Simulation summary

GaPt$_9$Mn$_2$ (P4/mmm, tetragonal) by r2SCAN => N(E$_F$) 0.75 per eV per atom
CuNi$_3$ (Imm2, orthorhombic) by r2SCAN => N(E$_F$) 0.81 per eV per atom
Zn$_2$Pd$_2$La$_3$Ge$_4$ (Immm, orthorhombic) by r2SCAN => N(E$_F$) 0.43 per eV per atom
TiCuSr$_2$S$_5$ (Cmc2$_1$, orthorhombic) by r2SCAN => N(E$_F$) 0.41 per eV per atom
CoMnZrHf (P4mm, tetragonal) by r2SCAN => N(E$_F$) 0.73 per eV per atom
La$_6$P$_2$Te$_3$S (C2/m, monoclinic) by r²SCAN+rVV10 => N(E$_F$) 0.41 per eV per atom
VWRh6 (P4/mmm) by r2SCAN => N(E$_F$) 0.58 per eV per atom
Ag$_2$PtSr$_5$ (C2/c, monoclinic) by r2SCAN => N(E$_F$) 0.55 per eV per atom
Pd$_2$Ge$_3$ (Pnma, orthorhombic) by r2SCAN => N(E$_F$) 0.19 per eV per atom
Ti4Pt2Zn5 (P2/m) by r2SCAN => N(E$_F$) 0.50 per eV per atom
ScCa$_3$Te$_4$ (Cmmm, orthorhombic) by r²SCAN+rVV10 => N(E$_F$) 0.35 per eV per atom
NaAg2PtBr8 (P2/m) by r²SCAN+rVV10 => N(E$_F$) 0.37 per eV per atom